DFT results

crystal & symmetry & case & functional & result & observed \\
\hline
Bi2Te3 & - & neutral Te vacancy (6-fold site) in a sheet, 35-atom cell, Bi-rich & PBEsol & formation energy 1.54 eV & - \\
chalcopyrite MgSiN2 & I-42d & - & PBE0 & calculated widest gap near the Fermi level 5.507 eV; calculated gap between filled and empty levels 5.507 eV & MgSiN2 (Pna21): band gap 5.6 eV (X-ray emission and absorption) \\